Crystal	Symmetry	Case	Theory	Result
PdMg$_2$Sr(001) slab	Cmcm	outermost layer Mg, subsurface SrPd	r²SCAN	outward displacement of the outermost Mg atoms relative to the slab centre -0.11 Å
La$_5$P$_4$Se(001) slab	Immm	outermost layer half a layer of LaSe, subsurface P	r2SCAN+rVV10	directionally averaged tensile surface stress 0.6 N/m